First-principles data

Formula; Symmetry; System; experiment; Functional; Remark; Formation energy [eV per atom]
Rb3TaO8; I-42m, No. 121; -; -; r2SCAN; -; -1.57
WIrO4; Cmmm; -; -; PBE; doubtful: it includes the strain energy of another functional's geometry; -1.34
In4AsP2Sb; I-42m; -; -; PBEsol; -; -0.14
NaH3SO5; Cc, No. 9; -; formation enthalpy -1421.7 kJ/mol (298.15 K); LDA; doubtful: it includes the strain energy of another functional's geometry; -1.65
B20 CoGe; -; -; -; LDA; -; -0.23
AlInGaAs3; P1, No. 1; -; -; PET-OMat-S+D3(BJ) (machine-learned potential); -; -0.28
Ta5Al2C3; R-3m, No. 166; -; -; PET-OMat-S (machine-learned potential); -; -0.58
Ti6Ir7Al16; Fm-3m, No. 225; -; -; PBE; -; -0.77
CaSiGe; R3m, No. 160; -; -; r²SCAN+D3(BJ); doubtful: it includes the strain energy of another functional's geometry; -0.49
MoPb2; P6222, No. 180; -; -; SevenNet-l3i5 (machine-learned potential); doubtful: it relaxed to a cell whose proportions differ from the given one's by over 8%; 0.78
NaLiAl2O4; C2221, No. 20; -; -; r2SCAN; -; -2.87
BiSbSeTe2; C2/m, No. 12; 2D sheet, 1-layer-thick film; -; PBE+D3(BJ); -; -0.16